Calculated properties

Al1 Cu1 Pd1 Zn1 in P4mm, tetragonal
functional: PBEsol
formation energy: -0.5 eV per atom

Ag2 Ga2 S1 Se3 in C2, monoclinic
functional: HSE06
formation energy: -0.6 eV per atom